First-principles data

Q: What does r2SCAN give for GaSb (F-43m) with C on 6.25% of the Sb sites (1.1×10²¹ cm⁻³) (periodic array of neutral dopants, at the undoped r2SCAN+rVV10 lattice)?
A: The average linear lattice strain if the cell were allowed to relax is -1.599 % and the dopant lattice expansion coefficient β = (Δa/a)/N is -14.55 Å^3.

Task: estimate the r2SCAN result for silicon-doped InAlP2 (P-4m2) containing 6.8×10²⁰ cm⁻³ of substitutional Si_In (6.25% of that sublattice) (neutral dopants arranged periodically in an ordered alloy, cell fixed to the undoped r2SCAN cell) (remark: not checked against measurements; rough, as the carriers share unlike valleys).
Answer: average linear lattice strain if the cell were allowed to relax -0.370 %, relative c-axis expansion expected on cell optimization -0.235 %, in-plane lattice strain (⊥ c) on relaxing the cell -0.437 %, dopant lattice expansion coefficient β = (Δa/a)/N -5.43 Å^3 and theoretical change in E_g due only to the lattice strain from the dopants -0.026 eV

Q: What does r2SCAN give for O-substituted GaP (F-43m, 3.12% O occupancy on the P site, 7.7×10²⁰ cm⁻³) (periodically repeated neutral dopants, lattice constants fixed at the undoped r2SCAN values) (remark: not checked against measurements)?
A: The average linear lattice strain if the cell were allowed to relax is -0.394 %, the dopant lattice expansion coefficient β = (Δa/a)/N is -5.11 Å^3 and the theoretical change in E_g due only to the lattice strain from the dopants is -0.020 eV.

Task: estimate the r2SCAN result for Te-doped BP (F-43m, 3.12% of P sites substituted, 1.3×10²¹ cm⁻³) (periodically repeated neutral dopants, lattice constants fixed at the undoped r2SCAN values) (remark: not checked against measurements).
Answer: average linear lattice strain if the cell were allowed to relax 0.482 %, dopant lattice expansion coefficient β = (Δa/a)/N 3.60 Å^3 and theoretical change in E_g due only to the lattice strain from the dopants 0.020 eV

Task: estimate the r2SCAN result for InGaZnO4 (R3m) with I on 2.78% of the O sites (1.4×10²¹ cm⁻³) (crystal with Ga and Zn in separate layers, periodic array of neutral dopants, site beside 1 Ga and 3 Zn, at the undoped r2SCAN lattice) (remark: not checked against measurements).
Answer: average linear lattice strain if the cell were allowed to relax 1.139 %, relative c-axis expansion expected on cell optimization 2.094 %, in-plane lattice strain (⊥ c) on relaxing the cell 0.661 %, dopant lattice expansion coefficient β = (Δa/a)/N 8.36 Å^3 and theoretical change in E_g due only to the lattice strain from the dopants -0.156 eV

Q: What does r2SCAN give for calcium-doped P6₃mc GaN with 1.39% substitution on the gallium sublattice (6.1×10²⁰ dopant atoms/cm³) (periodically repeated neutral dopants, lattice constants fixed at the undoped r2SCAN values) (remark: not checked against measurements)?
A: The average linear lattice strain if the cell were allowed to relax is 0.221 %, the relative c-axis expansion expected on cell optimization is 0.174 %, the in-plane lattice strain (⊥ c) on relaxing the cell is 0.245 %, the dopant lattice expansion coefficient β = (Δa/a)/N is 3.63 Å^3 and the theoretical change in E_g due only to the lattice strain from the dopants is -0.042 eV.

Task: estimate the r2SCAN+rVV10 result for γ-InSe (R3m) with Zn on 6.25% of the In sites (1.1×10²¹ cm⁻³) (bulk layered crystal, periodic array of neutral dopants, site beside 3 Se and 1 In (in its layer's lower half, along z), at the undoped r2SCAN+rVV10 lattice, site symmetry 3m) (remark: not checked against measurements; another form is close in energy, and other methods may prefer it).
Answer: average linear lattice strain if the cell were allowed to relax -0.571 %, relative c-axis expansion expected on cell optimization -2.006 %, in-plane lattice strain (⊥ c) on relaxing the cell 0.147 %, dopant lattice expansion coefficient β = (Δa/a)/N -5.38 Å^3 and theoretical change in E_g due only to the lattice strain from the dopants -0.131 eV

Task: estimate the r2SCAN result for diamond (space group Fd-3m) doped with 1.56 at.% substitutional arsenic on carbon sites (2.8×10²¹ atoms/cm³) (periodically repeated neutral dopants, lattice constants fixed at the undoped r2SCAN values).
Answer: average linear lattice strain if the cell were allowed to relax 1.121 % and dopant lattice expansion coefficient β = (Δa/a)/N 4.04 Å^3